Computed values

| formula | case | method | remark | pre-reaction complex (PRC) formation energy from the free gas molecule and the empty glass host [eV] |
|---|---|---|---|---|
| hydrogenated amorphous silicon carbonitride (SiCN:H) with 39% H (modelled as Si36N22C28H54) | reaction Si-H + NH3 → Si-NH2 + H2 of one molecule with one Si-H bond, at one 1.49 Å bond picked for a low product, with the attacked Si bonded to 1 H, 2 N and 1 C, and the leaving H to 1 Si | r2SCAN on r2SCAN+rVV10 geometries | not checked against measurements; the glass is a bond-switching model | -0.05 |
| organosilicate glass (SiCOH) with CH3/Si = 2/3 (Si$_{27}$C$_{18}$O$_{45}$H$_{54}$ model) | reaction Si-CH3 + HBr → Si-Br + CH4 of one molecule with one Si-CH3 bond, for one 1.85 Å Si–C bond selected for low transition-state energy, attacked Si coordinated by 3 O and 1 C, leaving C by 3 H and 1 Si, at 110°, 111° and 112° to the breaking bond | PBE0-D3(BJ) on r2SCAN+rVV10 geometries | not checked against measurements; the glass is a bond-switching model | -0.35 |